DFT results

1. In<sub>4</sub>SbSe<sub>3</sub> (100) surface (I4/mmm), 11.8-Å-thick slab: r2SCAN specific surface energy 0.28 J/m2
2. Al<sub>4</sub>Ta<sub>2</sub>Zr (101) surface (I4/mmm), 8.4-Å-thick slab: r2SCAN specific surface energy 2.06 J/m2
3. TaRuRhGe (I-4m2), (100) surface, 6.0 Å film: HSE12s+SOC (remark: doubtful: it includes the strain energy of another functional's geometry) specific surface energy 2.74 J/m2
4. Sc2ZrZn (P4/mmm), (110) surface, 4.5 Å film: HISS (remark: doubtful: it includes the strain energy of another functional's geometry) specific surface energy 1.27 J/m2
5. NaSe (P63/mmc), (11-20) surface, 7.0 Å film: HSE06 specific surface energy 0.35 J/m2
6. CdPb<sub>2</sub>SeTe<sub>2</sub> (110) surface (C2/m), 4.2-Å-thick slab: LDA (remark: doubtful: it includes the strain energy of another functional's geometry) specific surface energy 0.34 J/m2
7. Nb5AlSn2 (I4/mcm), (101) surface, 11.6 Å film: PBEsol specific surface energy 2.06 J/m2
8. Pb<sub>2</sub>SSe<sub>2</sub>Sn (11-20) surface (P-3m1), 8.5-Å-thick slab: LDA (remark: doubtful: it includes the strain energy of another functional's geometry) specific surface energy 0.45 J/m2
9. Cu<sub>2</sub>GeHgS<sub>3</sub>Se (010) surface (Cm), 3.9-Å-thick slab: HISS (remark: doubtful: it includes the strain energy of another functional's geometry) specific surface energy 0.44 J/m2
10. BPSe4 (I-4), (100) surface, 8.4 Å film: optB86b-vdW (remark: doubtful: it includes the strain energy of another functional's geometry) specific surface energy 0.62 J/m2
11. Cs<sub>3</sub>CuRb<sub>2</sub>Sb<sub>2</sub> (11-20) surface (R-3m), 12.5-Å-thick slab: r2SCAN+D3(BJ)-ATM+SOC specific surface energy 0.34 J/m2
12. AgCaLaY (110) surface (P4mm), 5.1-Å-thick slab: HSE06 (remark: doubtful: it includes the strain energy of another functional's geometry) specific surface energy 0.65 J/m2
13. Ti3ZnAl2 (P4/mmm), (101) surface, 10.8 Å film: HSE06 (remark: doubtful: it includes the strain energy of another functional's geometry) specific surface energy 2.14 J/m2
14. Cd<sub>2</sub>Se<sub>3</sub>Zn (110) surface (Cmc2<sub>1</sub>), 8.2-Å-thick slab: PBEsol+D3 (remark: doubtful: it includes the strain energy of another functional's geometry) specific surface energy 0.53 J/m2
15. CuPt (110) surface (Pmc2<sub>1</sub>), 7.9-Å-thick slab: MEAM (force field) specific surface energy 1.84 J/m2
16. Ga<sub>2</sub>Pd<sub>2</sub>PtRh (110) surface (Pmc2<sub>1</sub>), 7.2-Å-thick slab: PET-MAD-S 1.6 (machine-learned potential) specific surface energy 1.86 J/m2